{"formula": "monoclinic In₂Na₂SiS₆", "sg": "Cc", "xc": "r²SCAN", "computed maximum bandgap in the neighbourhood of the Fermi energy [eV]": 2.850, "computed highest occupied to lowest unoccupied eigenvalue gap [eV]": 2.850, "experiment": "band gap 3.27 eV (monoclinic)"}
{"formula": "rhombohedral Al₅As₂Sb₃", "sg": "R3m", "case": "neutral arsenic-on-antimony antisite (site 2 of 3), 40-atom simulation cell", "xc": "HSE", "computed maximum bandgap in the neighbourhood of the Fermi energy [eV]": 1.287, "computed highest occupied to lowest unoccupied eigenvalue gap [eV]": 1.287}
{"formula": "ZrP₂O₆F₂", "case": "neutral missing phosphorus atom in a sheet, 33-atom simulation cell", "xc": "r2SCAN+D3(BJ)-ATM", "E_vac − E_VBM [eV]": 6.79}
{"formula": "tetragonal In₅Ag", "sg": "P4/mmm", "xc": "SevenNet-l3i5 (machine-learned potential)", "formation energy from the elements [eV per atom]": 0.00}
{"formula": "cubic SnCuCoSc", "sg": "F-43m", "case": "neutral missing copper atom, 32-atom simulation cell", "xc": "r²SCAN", "average nearest-neighbor outward relaxation at the defect site [Å]": -0.099, "largest displacement of a host atom [Å]": 0.163}
{"formula": "hexagonal WCoP₂", "sg": "P6₃/mmc", "case": "aluminum substitutional on cobalt, sublattice concentration 1/8", "xc": "r²SCAN", "ΔE_sub [eV]": 1.37}
{"formula": "monoclinic Ni₃FeB₂", "sg": "C2", "xc": "HSE12", "density of states within about 0.4 eV of the Fermi energy [states/eV per atom]": 0.241, "near-EF spin polarization [%]": -22.92, "maximum site-projected spin moment [μB]": 3.043}
{"formula": "orthorhombic TiBa₂S₃Se(010) slab", "sg": "Immm", "case": "9.8 Å slab", "xc": "PET-OMat-S (machine-learned potential)", "surface formation energy [J/m2]": 0.30}